[r²SCAN] ordered Cs2Li2CuGaSe2.5S1.5 (No. 1): mean atomic volume = 25 Å3/atom
[r²SCAN+rVV10] TaNi2Se2 (No. 62): bulk modulus K = 61 GPa